PET-OMAD-S (machine-learned potential) predicts that Ta2NbWRu2 (Cmmm) (+3% uniaxial strain along [001]) has a strain energy per atom of 9.031 meV per atom and a uniaxial stress (tension positive) of 6.152 GPa. AM05 gives KLiPdCl6 (P312) ((11-20) plane strained biaxially by -2.4%, remaining dimensions unchanged) a calculated band-gap energy of 1.47 eV.